{"compound": "adsorbate-free Ge(100) with buckled Ge-Ge dimers in a p(2×2) arrangement", "system": "surface Ge atom (bonded to H and 3 Ge; 0.7 Å below the adsorbate-free surface's top heavy atom) beside intact adsorbed SiH3(NiPr2), adsorption density 0.78 nm⁻²", "method": "r2SCAN ΔSCF on r2SCAN+rVV10 geometries", "remark": "its lab check passed, but had no case like this; a 3p hole stands in for the 3d one", "binding energy Eb of the germanium 3d5/2 level with respect to the vacuum level of the surface without adsorbates (calibrated to one measured line) [eV]": 34.12, "Ge 3d5/2 CLS relative to the substrate component [eV]": 0.32, "ΔBE_initial(Ge 3d5/2) vs. substrate peak [eV]": 0.26, "final-state term of ΔEB(Ge 3d5/2) relative to the substrate peak [eV]": 0.06}